Computed values

Sn on Si's site next to Zr on Si's site in alpha-quartz SiO2 (P3221) (charge +1, spin 1/2, about C1 symmetry, nucleus: Zr with 6 O at 1.89 to 2.74 Å, part of the defect, 2.33 Å from the atom with the most spin) was studied in r²SCAN on HSE06 geometries (remark: the isotropic part is numerically unsure by about 3 MHz; the isotropic part lacks core polarization; in a test radical the isotropic part was over 25% off the all-electron value), where its ⁹¹Zr isotropic hyperfine coupling constant equals 12.9 MHz.
MgCp2 adsorbed on amorphous HfO2 with 6.7 F per nm² (coverage 0.84 per nm², intact) was studied in r²SCAN+rVV10 (remark: partly dissociated, with a bond stretched by over 18%; one small patch, and a learned potential made the glass; the surface is metastable, as it has a lower form; a bond of the surface opens), where its shortest interfacial C-Hf bond, adsorbate C to substrate Hf equals 2.44 Å, its shortest interfacial Mg-F bond, adsorbate Mg to substrate F equals 2.01 Å, its largest Δd(Mg-C) on adsorption equals 1.073 Å, its maximum change in C–C bond length upon adsorption equals -0.039 Å and its largest Δd(C-H) on adsorption equals 0.010 Å.